## MoV3S4Se4 (P3m1)
SCAN+rVV10 results
remark: doubtful: it includes the strain energy of another functional's geometry
energy of formation: -0.83 eV per atom

## HfNbCSb (P-3m1)
DFT (r2SCAN) results
energy of formation: -0.71 eV per atom

## Cs3Rb2CuSbAs (R3m)
hybrid DFT (HSE06) results
energy of formation: -0.39 eV per atom

## PbCdSSe (#8)
DFT (LDA) results
remark: doubtful: it includes the strain energy of another functional's geometry
energy of formation: -0.59 eV per atom

## Al$_{2}$PSb (#40)
WC results
remark: doubtful: it includes the strain energy of another functional's geometry
energy of formation: -0.32 eV per atom

## HgGeTe (C2/m)
DFT (PBEsol) results
energy of formation: 0.04 eV per atom

## intermetallic MnCu$_{7}$ (#139)
DFT (PBEsol) results
energy of formation: 0.08 eV per atom

## strontium tin zirconium oxide Sr$_{2}$SnZr$_{3}$O$_{9}$ (#123)
DFT (PBEsol) results
energy of formation: -3.05 eV per atom

## Mg2RuIn (P63/mmc)
hybrid DFT (HSE06) results
remark: doubtful: it includes the strain energy of another functional's geometry
energy of formation: -0.11 eV per atom

## intermetallic Co$_{2}$Ni$_{3}$ (#71)
BEEF-vdW results
remark: doubtful: it includes the strain energy of another functional's geometry
energy of formation: 0.02 eV per atom

## intermetallic MoIrAu (#11)
DFT (r2SCAN) results
energy of formation: 0.05 eV per atom

## calcium titanium nitride CaTiN$_{2}$ (#156)
PET-OMat-S (machine-learned potential) results
energy of formation: -1.19 eV per atom

## In$_{4}$Al$_{3}$P$_{5}$Bi$_{2}$ (#160)
AM05 results
remark: doubtful: it includes the strain energy of another functional's geometry
energy of formation: -0.10 eV per atom

## zirconium platinum sulfide Zr$_{3}$PtS$_{8}$ (#164)
rev-vdW-DF2 results
energy of formation: -1.40 eV per atom

## intermetallic TaV$_{3}$Ir$_{2}$Co$_{4}$ (#31)
SevenNet-0 (machine-learned potential) results
energy of formation: -0.28 eV per atom

## HfSn$_{3}$S$_{7}$Se (#160)
hybrid DFT (HSE06) results
energy of formation: -0.69 eV per atom

## intermetallic Fe$_{3}$Pt$_{2}$Pd (#74), FM spin arrangement
BEEF-vdW results
remark: doubtful: it includes the strain energy of another functional's geometry
energy of formation: -0.16 eV per atom

## intermetallic Ca$_{3}$Cu$_{4}$In$_{2}$ (#12)
DFT (PBEsol) results
energy of formation: -0.19 eV per atom

## Ru$_{2}$As$_{3}$P (#6)
RPA@r2SCAN results
energy of formation: -0.49 eV per atom

## B$_{2}$NP (#156)
r2SCAN+rVV10 results
energy of formation: 0.02 eV per atom

## intermetallic MnPdPtNi (#47)
AM05 results
energy of formation: -0.20 eV per atom

## Y$_{3}$GeC (#221)
PET-OMat-S (machine-learned potential) results
energy of formation: -0.60 eV per atom

## molybdenum vanadium sulfide Mo$_{2}$VS$_{6}$ (#12)
SevenNet-l3i5 (machine-learned potential) results
remark: doubtful: it includes the strain energy of another functional's geometry
energy of formation: -0.68 eV per atom

## Zr4SnTe10 (C2/m)
SCAN+rVV10 results
remark: doubtful: it includes the strain energy of another functional's geometry
energy of formation: -0.77 eV per atom